DFT results

Compound & System & Functional & Remark & Result \\
\hline
monoclinic hafnium oxide & As on the O site, on O bonded to 4 Hf at 2.20 Å on average, magnetization 0 μB per cell at charge +5 and 1 μB per cell at charge +4, not the lowest-energy form at charge +5 & r2SCAN & it has rearranged away from the named sites; one charge is never the lowest (negative U); an unsure charge correction; this method missed its lab check & (5+/4+) CTL above the VBM 0.71 eV; (5+/4+) CTL below the CBM 3.87 eV \\
beta-silicon carbide & Li on the Si site & HSE06 & a charge may not be stable & (2-/3-) CTL above the VBM 2.16 eV; (2-/3-) CTL below the CBM 0.06 eV \\
beta-silicon nitride & Si monovacancy, net magnetization 1 μB (q = -3), 0 μB (q = -4) & r2SCAN & an unsure charge correction; this method missed its lab check & (3-/4-) CTL above the VBM 2.82 eV; (3-/4-) CTL below the CBM 2.17 eV \\